DFT results

zincblende SiC, substitutional Li on the C site, net charge +3, off-centre Li in the optimised geometry, akin to an interstitial with an adjacent vacancy by r2SCAN => on-site force constant of Li (softest direction) 8.7 eV/Å², on-site force constant of Li (intermediate direction) 13.0 eV/Å², on-site force constant of Li (stiffest direction) 13.0 eV/Å²